Computed values

We ran SevenNet-0 (machine-learned potential) on Fe3Co2Ni7 [P-4m2, #115] and found that its atomic volume is 11.1 Å³/atom.